| Formula | System | Theory | Remark | Shortest Ru–H distance between the molecule and the surface (Ru in the molecule, H in the surface) [Å] | Adsorbate net charge from Bader analysis [e] |
|---|---|---|---|---|---|
| O-terminated TiN(111) with 1 ML O on the sites of the next N layer and H on 1/3 of the O atoms | (1,3-cyclohexadiene)(p-cymene)ruthenium adsorbed, 0.93 nm² cell | r2SCAN+rVV10 | crowded by its periodic images | 2.70 | 0.05 |